Calculated properties

compound & space group & system & theory & remark & result \\
\hline
Al$_{0.67}$Sc$_{0.33}$N (wurtzite), Hf content 18.8% of cation sites, compensating cation vacancies 6.25% of cation sites & - & fully relaxed, single Al$_{20}$Sc$_{16}$Hf$_{9}$N$_{48}$ SQS & r2SCAN+rVV10 & - & mean BEC of Al perpendicular to c 2.73 e; mean transverse (Born) effective charge Z*$_{T}$ of Al for displacement and polarization along c 3.03 e; mean BEC of Sc perpendicular to c 3.09 e; mean transverse (Born) effective charge Z*$_{T}$ of Sc for displacement and polarization along c 3.68 e; mean BEC of Hf perpendicular to c 3.80 e; mean transverse (Born) effective charge Z*$_{T}$ of Hf for displacement and polarization along c 4.71 e \\
gaseous Sb(OMe)3 & - & name: trimethoxoantimony & B2GP-PLYP-D3(BJ)//ωB97X-D3(BJ) & not checked against measurements & ionization energy without geometry relaxation 9.92 eV; adiabatic IE 9.19 eV; EA_ad 0.16 eV; vertical detachment energy (VDE) of the anion 1.91 eV \\
amorphous indium-gallium oxide (1:2 In:Ga) & - & Ga atom (bonded to 4 O; 2.67 Å from the defect) at interstitial H (charge +1; as a hydroxyl; nearest metals Ga at 2.3 Å, In at 2.5 Å, Ga at 2.7 Å, Ga at 2.8 Å and In at 3.1 Å) & DFT (r2SCAN) & not checked against measurements; a learned potential made the glass; without the cell's charged background, about 0.2 eV higher per unit of positive charge; with the core hole its sign may differ & initial-state chemical shift of the Ga 1s binding energy from its mean in the defect-free film -0.21 eV; initial-state Ga 1s core-level binding energy shift relative to the same atom in the defect-free structure -0.06 eV \\
the gas-phase reaction GeCl2(OH)2 → GeCl(OH)2 + Cl & - & - & r2SCAN-D4//PBE0-D3(BJ) & - & bond dissociation enthalpy (BDE) at 298 K 378.7 kJ/mol \\
substrate-free Hf$_{0.5}$Zr$_{0.5}$O$_{2}$ film with a thickness of 8 cation layers, cut parallel to the (011) plane of the polar Pca21 crystal & - & polar axis c, Hf and Zr in alternate planes, at -3% biaxial strain, with 1 × (OH⁻ added on the positive face and H⁺ added on the negative face) per 35 Å² cell & r2SCAN+rVV10 & not checked against measurements & deviation of the cation interplanar spacing d_1,2 from its bulk value (planes indexed from the surface with positive polarization charge) -21.6 %; deviation of the cation interplanar spacing d_2,3 from its bulk value (planes indexed from the surface with positive polarization charge) 10.2 %; deviation of the cation interplanar spacing d_3,4 from its bulk value (planes indexed from the surface with positive polarization charge) -2.7 %; deviation of the cation interplanar spacing d_4,5 from its bulk value (planes indexed from the surface with positive polarization charge) 2.1 %; deviation of the cation interplanar spacing d_5,6 from its bulk value (planes indexed from the surface with positive polarization charge) -1.8 %; deviation of the cation interplanar spacing d_6,7 from its bulk value (planes indexed from the surface with positive polarization charge) 7.3 % \\
diamond cubic Si & Fd-3m & Nb on Si's site, charge 0, spin 1/2, about D2d symmetry, nucleus: Si with 4 Si at 2.35 to 2.36 Å, 3.84 Å from the atom with the most spin, mean of 4 alike & PBEsol on HSE06 geometries & the isotropic part lacks core polarization & A$_{iso}$(²⁹Si) -1.05 MHz; axial component b of the ²⁹Si hyperfine tensor (A∥ = a + 2b) 0.30 MHz \\
interstitial Cu solute atom in hydrogenated amorphous silicon carbonitride SiCN:H (39% H) & - & in charge state -1, E$_{F}$ = (E$_{VBM}$ + E$_{CBM}$)/2, averaged over the most favourable site per cell & PBEsol on r2SCAN geometries & not checked against measurements; the glass is a bond-switching model & solution energy referenced to bulk Cu 1.88 eV; incorporation energy relative to an isolated Cu atom -2.19 eV \\
O vacancy near the interfaces of HfO$_{2}$ over SiO$_{2}$ on Si(001) & - & 0.7 Å into the amorphous SiO2 from interface 1, the upper (001) face of Si against SiO2, total charge 0, reaction: Si-Si + HF → Si-F + H-Si & HISS + transition-state theory with a kT/h prefactor & one path at one site in one model; an end point may not be fully relaxed; the path dips below its start; the reactants have a lower arrangement; not checked against measurements & log10(k$_{f}$/s⁻¹) with zero-point energy correction at 125 °C -1.4; log10(k$_{f}$/s⁻¹) with zero-point energy correction at 400 °C 4.7 \\